Within DFT-LDA, the point defect F_N (site 4 of 4) in Mo7N8Ru (space group P3m1) (1 out of 16) is found to have a mean density of states in a window of roughly ±0.4 eV centred on EF of 0.419 states/eV per atom.
Nb3Te2 (space group I4/mmm) was studied in BEEF-vdW, where its mean density of states in a window of roughly ±0.4 eV centred on EF equals 0.574 states/eV per atom.